Calculations on Fe substituting for Zn (Fe(Zn)) in ordered Mg0.25Zn0.75Se (P-43m) (alloy with an ordered atomic arrangement) with r2SCAN with HSE06 band edges (remark: less sure for a partly filled d or f shell; the host's gap may be too narrow; this method missed its lab check) yield a (+1/0) thermodynamic transition level above the valence band edge of 0.89 eV and a (+1/0) thermodynamic transition level below the conduction band edge of 1.75 eV.
With r2SCAN with a full core hole, we obtain for an O atom (neighbours In at 2.09 Å (which has 4 O), In at 2.17 Å (6 O), In at 2.24 Å (6 O), In at 2.31 Å (6 O)) in amorphous In-Zn mixed oxide with a molar In-to-Zn ratio of 2:1 (quenched, defect-free, sample ID 1, 1 eV broadening applied, energy calibrant: measured ZnO peak) (remark: not checked against measurements; a learned potential made the glass) a maximum cross-section σ_max of the 1st of 2 O K-edge absorption peaks of 0.96 Mb and an O K-edge XANES peak height (absolute cross section, 2nd of 2 peaks) of 0.90 Mb.
With LAK on r2SCAN geometries, we obtain for an O atom (bonded to 1 In, 1 Ga and 1 Zn; 2.13 Å from the defect) at an O vacancy holding two H (charge +2; as one H on metal and a hydroxyl; the missing O was bonded to 2 In and 1 Ga; nearest metals Ga at 1.8 Å, In at 2.1 Å, In at 2.5 Å, Ga at 2.9 Å and Zn at 3.1 Å) in amorphous multicomponent oxide with In, Ga and Zn cations in a mole ratio of 2:3:1 (remark: such values missed their lab check; a learned potential made the glass) an oxygen-17 quadrupolar coupling C_Q of -4.67 MHz.
Calculations on WF6 on β-Si3N4(0001) (6.0 Cl/nm², 6.0 NH/nm²) (coverage 0.67 per nm², reacted: split into WF5Cl (with Cl from the surface, unbound) and F (on Si), 1 W-F bond opened) with ωB97M-V//r2SCAN+rVV10 (remark: not checked against measurements; other products may be lower) yield a reactive adsorption energy from the gas (negative if exothermic) of -0.59 eV.
With r²SCAN, we obtain for a complex of P substituting for Si and P substituting for Si (P(Si)–P(Si)) in α-quartz SiO2 (μ_tot(q = -1) = 1 μB, μ_tot(q = -2) = 0 μB, q = -2 in a metastable atomic configuration) (remark: one charge is never the lowest (negative U); it has rearranged away from the named sites; this method missed its lab check) a (−1/−2) thermodynamic transition level above the valence band edge of 5.69 eV and a (−1/−2) thermodynamic transition level below the conduction band edge of 0.92 eV.
With r²SCAN, we obtain for an O atom (bonded to 3 Ga; 3.36 Å from the defect) at an O vacancy holding one H (charge +1; as H on metal; the missing O was bonded to 3 Ga; nearest metals Ga at 1.7 Å, Ga at 1.8 Å, Ga at 2.6 Å, Ga at 3.3 Å and Ga at 3.4 Å) in amorphous Ga-Zn oxide (Ga:Zn = 5:1) (remark: not checked against measurements; a learned potential made the glass; includes a lasting rearrangement of the glass; without the cell's charged background, about 0.2 eV higher per unit of positive charge; with the core hole its sign may differ) an initial-state O 1s binding energy relative to the average for oxygen in the defect-free film of 0.72 eV and an O 1s BE shift (initial state only, same atom, defective minus pristine) of -0.08 eV.
Calculations on a Hf atom (bonded to 6 O at 1.92 to 2.62 Å; 2.4 Å from the defect's centre; 1.3 Å into the orthorhombic Hf0.5Zr0.5O2 from the interface) at an O vacancy (charge -2; 3.0 Å into the orthorhombic Hf0.5Zr0.5O2 from the interface) in a stack of orthorhombic Hf0.5Zr0.5O2(100) on amorphous SiO2 with HSE (remark: one small model of the interface; the alloy is an ordered stand-in) yield an IAO partial charge on Hf in the ground state of 1.35 e.
With PBE0-D3(BJ)/SMD//B3LYP-D4, we obtain for the oxidation reaction between H2SO5(aq) and the silicon-carbon bond of Si(OH)2F-CH3 (cluster representation of a low-permittivity organosilicate) (3 additional explicit water molecules, 1 M preassociated etchant, stepwise oxidation) (remark: this method missed its lab check) a Gibbs free energy barrier at 25 °C (largest rise from the reactants or any preceding minimum) of 125.6 kJ mol⁻¹ and a per-bond log10 TST rate (rate in s⁻¹) for 1 M preassociated etchant at T = 25 °C of -9.2.
Calculations on N on O's site next to Y on La's site in hexagonal La2O3 (P-3m1) (charge 0, spin 1/2, on the O site with 6 La at a mean 2.73 Å, about Cs symmetry, nucleus: La with 6 O at 2.36 to 2.72 Å and 1 N at 2.71 Å, 2.71 Å from the atom with the most spin, mean of 2 alike) with DD-PBE0 on HSE06 geometries yield a ∫(ρ↑ − ρ↓) dV over the atom's Voronoi cell of 0.011 electrons.
With detailed balance with unit sticking on optB88-vdW//rev-vdW-DF2, we obtain for BH2N(C(CH3)(NCH3))(CH3) adsorbed on Ir(111) (remark: the same calculation in rev-vdW-DF2 missed its lab check on binding energies; a bond is so stretched that an adsorbate may be little more than its pieces; a lower, chelated state may have been missed; some starts fell apart, so it may be short-lived) a log10 k_des (s⁻¹) at 400 °C of 0.1.
Calculations on Sc on Zr's site next to interstitial H in monoclinic ZrO2 (P21/c) (charge +1, spin 1/2, about C1 symmetry, nucleus: O with 3 Zr at 2.06 to 2.15 Å, 2.74 Å from the atom with the most spin) with HSE (remark: a lower, rearranged state exists) yield an isotropic part of the ¹⁷O hyperfine tensor of -5.04 MHz, a ¹⁷O dipolar hyperfine coupling T (A∥ = a_iso + 2T) of -6.60 MHz, a ¹⁷O quadrupole coupling constant of 0.69 MHz, a quadrupole asymmetry parameter of 0.89, a ∫(ρ↑ − ρ↓) dV over the atom's Voronoi cell of 0.036 electrons and a l = 0 projected spin population in the atom's PAW sphere of 0.001 electrons.
With r²SCAN, we obtain for an O atom (bonded to 1 In and 2 Ga; 3.22 Å from the defect) at interstitial H (charge -1; as H on metal; nearest metals In at 1.8 Å, Ga at 1.9 Å, Ga at 2.6 Å, In at 2.7 Å and Ga at 3.2 Å) in amorphous In-Ga mixed oxide with a molar In-to-Ga ratio of 1:2 (remark: such values missed their lab check; a learned potential made the glass; usually not the lowest form at this charge) an oxygen-17 quadrupolar coupling C_Q of 4.03 MHz and a η (EFG) of 0.80.